| compound | space group | case | method | remark | result |
|---|---|---|---|---|---|
| Pb2GaF7 | P-1 | element: F, temperature: 800, vacancies: 0 | PET-MAD, by classical dynamics | an upper limit | log₁₀ of the fluorine tracer diffusion coefficient D* (or its upper limit) in the pristine crystal at 800 K, from MD with a universal interatomic potential -6.47 cm²/s; universal-MLIP MD log₁₀(σ) for F ion conduction in the defect-free lattice at T = 800 K (value or upper bound) -1.36 S/cm |
| NaTlHgF6 | I4mm | element: F, temperature: 800, vacancies: 0 | PET-MAD, by classical dynamics | - | log₁₀ of the fluorine tracer diffusion coefficient D* (or its upper limit) in the pristine crystal at 800 K, from MD with a universal interatomic potential -4.97 cm²/s; universal-MLIP MD log₁₀(σ) for F ion conduction in the defect-free lattice at T = 800 K (value or upper bound) 0.45 S/cm; F diffusion activation energy Ea (defect-free crystal, universal MLIP MD) 0.26 eV |
| PbHg2F6 | Immm | element: F, temperature: 800, vacancies: 0 | PET-MAD, by classical dynamics | - | log₁₀ of the fluorine tracer diffusion coefficient D* (or its upper limit) in the pristine crystal at 800 K, from MD with a universal interatomic potential -4.84 cm²/s; universal-MLIP MD log₁₀(σ) for F ion conduction in the defect-free lattice at T = 800 K (value or upper bound) 0.57 S/cm; F diffusion activation energy Ea (defect-free crystal, universal MLIP MD) 0.30 eV |
| CsZrF₅ | #15 | element: F, temperature: 800, vacancies: 0 | PET-MAD, by classical dynamics | an upper limit, from simulated cells that differ widely | log₁₀ of the fluorine tracer diffusion coefficient D* (or its upper limit) in the pristine crystal at 800 K, from MD with a universal interatomic potential -6.58 cm²/s |